Simulation summary

MoSBr in F-43m, cubic, temperature: 300; DFT (PBEsol); lattice thermal conductivity along the most conductive direction at room temperature from the Boltzmann transport equation with PBEsol: 6.60 W/m-K; lattice thermal conductivity along the least conductive direction at room temperature (BTE, PBEsol): 6.60 W/m-K; ratio of κph in the most conductive direction to that in the least conductive (300 K, Boltzmann equation, PBEsol): 1.00; orientation-averaged κph at room temperature with all elements monoisotopic, from PBEsol Boltzmann transport: 6.75 W/m-K; phonon ⟨Γ/ω⟩ at room temperature (PBEsol, BTE): 0.5 %; MFP above which phonons contribute half of κL at room temperature from the Boltzmann transport equation with PBEsol: 65.0 nm